Formula; Symmetry; Method; Result
Ni8AlAs2; Immm; DFT-r2SCAN; "imaginary part of the interband dielectric function at 3 eV 10; imaginary part of the interband dielectric function at 5 eV 6.9"
Ho4CoCd; F-43m; DFT-r2SCAN; "reflectivity at 450 nm 60 %; reflectivity at 550 nm 53 %; reflectivity at 633 nm 52 %; reflectivity at 650 nm 54 %"
TaNi7P2; I4/mmm; DFT-r2SCAN; average volume per atom 12 Å³/atom
CaAg2TeSe4; Imma; DFT-r2SCAN; calculated VBM–CBM gap 0.0 eV